{"formula": "half-Heusler ZrNiBi", "xc": "anisotropic Eliashberg theory in r2SCAN", "Tc within anisotropic Migdal-Eliashberg theory at the r2SCAN level [K]": 2.5}
{"formula": "cubic Sc3S4 (scandium sulfide)", "sg": "Pm-3m", "xc": "r2SCAN+rVV10", "magnetic moment per atom [μ_B/atom]": 0.00}
{"formula": "cubic K2PaNbO6 (potassium protactinium niobium oxide)", "sg": "Fm-3m", "xc": "r2SCAN+rVV10", "V/N [A^3/atom]": 14.5}
{"formula": "cubic Ca-Pd-In compound Ca2PdIn", "sg": "Fm-3m", "xc": "DFT (r2SCAN)", "V/N [A^3/atom]": 24.9}
{"formula": "RbAuO", "sg": "I4/mmm", "xc": "DFT (r2SCAN)", "density [g/cm3]": 6.86, "energy relative to the most stable decomposition products [meV atom⁻¹]": -78, "cohesive energy Ec [eV/atom]": 3.27}
{"formula": "LiCaCl3", "sg": "C2/m", "xc": "DFT (r2SCAN)", "density [g/cm3]": 2.03, "energy relative to the most stable decomposition products [meV atom⁻¹]": 19, "cohesive energy Ec [eV/atom]": 3.96}
{"formula": "trigonal SrZn2N2 (strontium zinc nitride)", "sg": "P-3m1", "case": "temperature: 300", "xc": "Boltzmann equation in PET-MAD, on a structure that the potential relaxed and DFT didn't", "direction-averaged lattice thermal conductivity at 300 K from the phonon BTE with a machine-learning interatomic potential [W m-1 K-1]": 9.25, "lattice contribution to the thermal conductivity at 300 K, maximum over all directions (Boltzmann transport, machine-learnt potential) [W m-1 K-1]": 9.67, "lowest principal lattice thermal conductivity (LTC) at 300 K from a phonon BTE calculation with a machine learning potential (MLP) [W m-1 K-1]": 9.04, "highest-to-lowest directional ratio of lattice thermal conductivity κl at 300 K obtained by solving the BTE with a machine learning potential (MLP)": 1.07, "average isotopically pure lattice thermal conductivity at 300 K (BTE, machine-learning potential) [W m-1 K-1]": 9.51, "MLIP-BTE average phonon linewidth normalized by frequency at 300 K [%]": 2.9}
{"formula": "K4BeAs2", "sg": "R-3m", "xc": "DFT (r2SCAN)", "density [g/cm3]": 2.18, "energy relative to the most stable decomposition products [meV atom⁻¹]": -67, "cohesive energy Ec [eV/atom]": 2.41}
{"formula": "hexagonal Er-Ga compound Er5Ga3", "sg": "P6_3/mcm", "xc": "DFT (r2SCAN)", "remark": "4f moments left out", "magnetic moment per atom [μ_B/atom]": 0.10}
{"formula": "double perovskite LiLa2SbO6", "xc": "DFT (r2SCAN)", "remark": "without LO-TO splitting", "highest Γ-point phonon frequency [cm^-1]": 660}
{"formula": "monoclinic Ca1 Cl2 Hg1 O1", "sg": "P2_1/m", "xc": "r2SCAN+rVV10", "magnetic moment per atom [μ_B/atom]": 0.00}
{"formula": "CsCl-type TaW", "xc": "DFT (r2SCAN)", "magnetic moment per atom [μ_B/atom]": 0.00}
{"formula": "BeAs", "sg": "F-43m", "xc": "r2SCAN+rVV10", "density [g/cm3]": 4.10, "cohesive energy Ec [eV/atom]": 3.37, "DOS(EF) [per eV per atom]": 0.56}
{"formula": "rhombohedral Ti-W-Mo-Re compound Ti2WMo3Re4", "sg": "R-3m", "xc": "DFT (r2SCAN)", "ΔEf [eV/atom]": -0.24}
{"formula": "hexagonal molybdenum dihydride", "sg": "P6_3mc", "xc": "DFT (r2SCAN)", "ΔEf [eV/atom]": 0.07}
{"formula": "SrH2", "sg": "Fm-3m", "case": "temperature: 300, carriers: holes, doping: 19", "xc": "DFT (r2SCAN)", "AMSET hole mobility along the second-best axis at 300 K [cm²/(V s)]": 1144, "relative contribution of polar optical phonons to hole scattering in the pure crystal at 300 K [%]": 99, "hole drift mobility μ computed using AMSET at a carrier density of 10¹⁹ cm⁻³ and 300 K [cm²/(V s)]": 168, "AMSET electrical conductivity at 300 K for a hole concentration of 10¹⁹ cm⁻³ [S/cm]": 268, "peak p-type ZT at 300 K with an assumed lattice thermal conductivity": 0.27, "deformation potential E_def of the valence band [eV]": 0.1}
{"formula": "monoclinic Na2MgSnS4 (sodium magnesium tin sulfide)", "sg": "P2/m", "xc": "DFT (r2SCAN)", "density [g/cm3]": 3.25, "energy relative to the most stable decomposition products [meV atom⁻¹]": 3, "cohesive energy Ec [eV/atom]": 3.56}
{"formula": "hexagonal Ge1 La1 Si1", "sg": "P-6m2", "xc": "DFT (r2SCAN)", "ΔEf [eV/atom]": -0.65}
{"formula": "Ti2GeN", "sg": "P63/mmc", "xc": "DFT (r2SCAN)", "ΔEf [eV/atom]": -1.28}
{"formula": "trigonal Ca3N (calcium nitride)", "sg": "P-3m1", "xc": "BEEF-vdW", "density [g/cm3]": 1.98, "DOS(EF) [per eV per atom]": 0.50}
{"formula": "tetragonal Na2PdH4 (sodium palladium hydride)", "sg": "I4/mmm", "xc": "DFT (r2SCAN)", "theoretical Eg [eV]": 2.53}
{"formula": "B19 TiPd", "sg": "Pmma", "xc": "DFT (r2SCAN)", "remark": "the magnetic order is undecided", "max. atomic moment [Bohr magnetons]": 0.70, "saturation magnetisation μ_0M_s [T]": 0.00, "absolute DOS spin polarization at EF [%]": 0.0, "ferromagnetic stabilization energy relative to the lowest competing magnetic order [meV per magnetic atom]": -2}
{"formula": "Na3TaO4", "sg": "I-43m", "xc": "DFT (r2SCAN)", "magnetic moment per atom [μ_B/atom]": 0.00}
{"formula": "tetragonal NaLi3PdH4 (sodium lithium palladium hydride)", "sg": "I4mm", "xc": "DFT (r2SCAN)", "ΔEf [eV/atom]": -0.40}